Calculated properties

At the r2SCAN level, the (910) surface of Ni3Al4O9 [Cm] (remark: may be polar) shows a surface energy of 1.46 J/m².

At the r2SCAN level, α-copper(I) gallium oxide shows a shear modulus of 66 GPa and a Young modulus of 177 GPa.